formula & symmetry & system & method & result \\
\hline
Ti₂Hf₂GeSi & No. 99 & - & DFT (PBEsol) & density of states within about 0.2 eV of the Fermi level 0.804 states/eV per atom; shear modulus (Hill average) 72.47 GPa; Young's modulus (Hill average) 186.6 GPa; elastic constant C11 191.2 GPa; elastic constant C12 136.5 GPa; elastic constant C13 90.17 GPa \\
In₄NP₂Sb & No. 156 & - & DFT (PBEsol) & density of states within about 0.2 eV of the Fermi level 0.125 states/eV per atom \\
PdFeRe & No. 156 & using the ReFeNi cell parameters & WC & density of states within about 0.2 eV of the Fermi level 0.910 states/eV per atom; mean Fermi velocity 4.043 10⁵ m/s \\
Ni₃Ta₄ & No. 191 & - & DFT (r2SCAN) & density of states within about 0.2 eV of the Fermi level 0.840 states/eV per atom \\